First-principles data

GaIn7Se20 (Cm) / HSE06 hybrid DFT / theoretical band gap 1.7 eV
wurtzite-derived TiZnN2 / G0W0 with spin-orbit coupling / theoretical band gap 3.6 eV
SnCdNa2S4 (I-4) / HSE06 hybrid DFT / theoretical band gap 3.0 eV
AlCsSe2 (C2/c) / HSE06 hybrid DFT / theoretical band gap 3.6 eV